DFT results

baddeleyite-type hafnium oxide, Os substituting for Hf (OsHf), lowest formation energy configuration for each q; DD-r2SCAN (remark: the supercell may bias an open shell's anisotropy; not checked against measurements); lowest principal value of the force dipole tensor at defect charge q = 0 (positive when it dilates the crystal) -8.8 eV; intermediate principal elastic dipole component, charge 0 (sign convention: positive = expansive) -0.6 eV; highest principal component of the elastic dipole tensor, P_max (charge state 0, positive for expansion of the host) 3.2 eV
corundum (alumina), complex of an interstitial H atom and N substituting for O (H_i–N_O), lowest formation energy configuration for each q; HSEsol (remark: the supercell may bias an open shell's anisotropy; not checked against measurements); lowest principal elastic dipole moment at charge +1 and EF = Ev (positive sign: defect expands the lattice) 0.4 eV; intermediate principal value of the force dipole tensor (elastic dipole, positive for dilation of the crystal) in the +1 charge state, EF at the valence band top 3.3 eV; largest elastic dipole eigenvalue at charge +1, Fermi energy at the valence-band maximum (positive if the lattice expands) 17.9 eV
AlN (aluminum nitride), interstitial O atom (O_i), lowest formation energy configuration for each q; DD-r2SCAN (remark: not checked against measurements); lowest principal elastic dipole moment at charge -2 and EF = Ev (positive sign: defect expands the lattice) 3.8 eV; intermediate principal value of the force dipole tensor (elastic dipole, positive for dilation of the crystal) in the -2 charge state, EF at the valence band top 21.5 eV; largest elastic dipole eigenvalue at charge -2, Fermi energy at the valence-band maximum (positive if the lattice expands) 21.5 eV
α-quartz silica (P3221), Pb substituting for Si (PbSi), lowest formation energy configuration for each q; HSE06 (remark: the supercell may bias an open shell's anisotropy; not checked against measurements); lowest principal elastic dipole moment at charge -1 and EF = Ev (positive sign: defect expands the lattice) 0.8 eV; intermediate principal value of the force dipole tensor (elastic dipole, positive for dilation of the crystal) in the -1 charge state, EF at the valence band top 6.7 eV; largest elastic dipole eigenvalue at charge -1, Fermi energy at the valence-band maximum (positive if the lattice expands) 10.6 eV